r2SCAN gives monoclinic HfZr2Ni3PdAs4 in Pm a mean atoms-in-molecules (AIM) charge on Hf of 1.69 e, a mean atoms-in-molecules (AIM) charge on Zr of 1.63 e, a mean atoms-in-molecules (AIM) charge on Ni of -0.19 e, a mean atoms-in-molecules (AIM) charge on Pd of -0.59 e and a mean atoms-in-molecules (AIM) charge on As of -0.95 e.
r2SCAN gives Hf2ON2 in C2/m a mean atoms-in-molecules (AIM) charge on Hf of 2.49 e, a mean atoms-in-molecules (AIM) charge on O of -1.36 e and a mean atoms-in-molecules (AIM) charge on N of -1.81 e.
r2SCAN gives hexagonal Sc3PdPt2In3 in P-62m a mean atoms-in-molecules (AIM) charge on Sc of 1.63 e, a mean atoms-in-molecules (AIM) charge on Pd of -1.16 e, a mean atoms-in-molecules (AIM) charge on Pt of -1.86 e and a mean atoms-in-molecules (AIM) charge on In of 0.00 e.
r2SCAN predicts that ZrMnGe in Pnma has a mean atoms-in-molecules (AIM) charge on Zr of 1.39 e, a mean atoms-in-molecules (AIM) charge on Mn of 0.16 e and a mean atoms-in-molecules (AIM) charge on Ge of -1.55 e.
r²SCAN+rVV10 predicts that monoclinic GaSeBr7 in Pc has a mean atoms-in-molecules (AIM) charge on Ga of 1.40 e, a mean atoms-in-molecules (AIM) charge on Se of 0.80 e and a mean atoms-in-molecules (AIM) charge on Br of -0.31 e.
r2SCAN predicts that tetragonal ZrNiGe2 in P4/nmm has a mean atoms-in-molecules (AIM) charge on Zr of 1.56 e, a mean atoms-in-molecules (AIM) charge on Ni of -0.29 e and a mean atoms-in-molecules (AIM) charge on Ge of -0.64 e.
r²SCAN+rVV10 predicts that triclinic C4H4CuIN2S in P-1 has a mean atoms-in-molecules (AIM) charge on Cu of 0.50 e, a mean atoms-in-molecules (AIM) charge on C of 0.43 e, a mean atoms-in-molecules (AIM) charge on N of -1.30 e, a mean atoms-in-molecules (AIM) charge on H of 0.22 e, a mean atoms-in-molecules (AIM) charge on S of 0.03 e and a mean atoms-in-molecules (AIM) charge on I of -0.54 e.
r²SCAN+rVV10 gives orthorhombic Rb2NiS2 in Immm a mean atoms-in-molecules (AIM) charge on Rb of 0.77 e, a mean atoms-in-molecules (AIM) charge on Ni of 0.45 e and a mean atoms-in-molecules (AIM) charge on S of -1.00 e.